compound & space group & case & method & mean distance from the doped site to its 10 nearest neighbours [Å] & change in volume per atom [%] \\
\hline
In4CuAg & #97 & magnesium on the silver site (MgAg), Mg doping level: 12.5% & DFT (r2SCAN) & 2.892 & 0.285 \\
Pt2GeSi & P21/m & Zn substituting for Pt (site 2 of 2), 25% Zn & DFT (PBEsol) & 2.714 & 0.660 \\